hybrid DFT (HSE06) gives LiF5 in I4_1/amd, no. 141 a theoretical VBM–CBM gap of 1.9 eV.

hybrid DFT (HSE06) gives Zr3RuZn2 in I4/mmm (I4/mmm order with 56% unlike pairs) a theoretical VBM–CBM gap of 0.0 eV.

vdW-DF2 gives Sn3Se4Te2 in Cm, no. 8 (4.5 GPa) a theoretical VBM–CBM gap of 0.0 eV.

rVV10 predicts that C22H14N2 in P2_1/c, no. 14 (6 GPa) has a theoretical VBM–CBM gap of 1.8 eV.

DFT (r2SCAN) predicts that Sc2SbS in R-3m, no. 166 has a theoretical VBM–CBM gap of 0.0 eV.

HSE06@PBE gives BeZnTe2 in P-4m2, no. 115 ((001)-plane biaxial strain: +1.5%) a theoretical VBM–CBM gap of 2.5 eV.

hybrid DFT (HSE06) gives Hg4SeSTe2 in I-4 a theoretical VBM–CBM gap of 0.0 eV.

hybrid DFT (HSE06) predicts that Hf2Zr2SSe7 in P3m1, no. 156 ((0001)-plane biaxial strain: +1.5%) has a theoretical VBM–CBM gap of 1.1 eV.

hybrid DFT (HSE06) predicts that Ag6SeO6 in R-3 (remark: doubtful: it relaxed to a cell whose proportions differ from the given one's by over 8%) has a theoretical VBM–CBM gap of 0.9 eV.

hybrid DFT (HSE06) gives InAl3PBi3 in Pmm2, no. 25 a theoretical VBM–CBM gap of 0.0 eV.

hybrid DFT (HSE06) gives ordered Ti0.75Hf0.25C in Cmmm, no. 65 ((001)-plane biaxial strain: -3%) a theoretical VBM–CBM gap of 0.0 eV.

hybrid DFT (HSE06) predicts that Pb3YTe4 in Cmmm has a theoretical VBM–CBM gap of 0.0 eV.

HSE12s predicts that Fe4MnCoPt4Ni2 in P4mm has a theoretical VBM–CBM gap of 0.0 eV.

TASK gives Ge6SnSe8 in R-3 a theoretical VBM–CBM gap of 0.9 eV.

DFT (r2SCAN) predicts that WMoP2Sb2 in Cm, no. 8 has a theoretical VBM–CBM gap of 0.0 eV.

hybrid DFT (HSE06) gives SrAgTeCl in P4/nmm, no. 129 a theoretical VBM–CBM gap of 2.3 eV.